With r²SCAN on r²SCAN+rVV10 geometries, we obtain for the reaction Ge-Se + HCl → Ge-Cl + H-Se of one molecule with one Ge-Se bond in amorphous GeSe2 (at one 2.35 Å bond picked as typical, with the attacked Ge bonded to 4 Se, and the leaving Se to 2 Ge at an angle of 107° to the bond) (remark: not checked against measurements; a learned potential made the glass) an energy of the molecule beside the bond before it reacts (relative to the free gas and the empty glass) of 0.57 eV.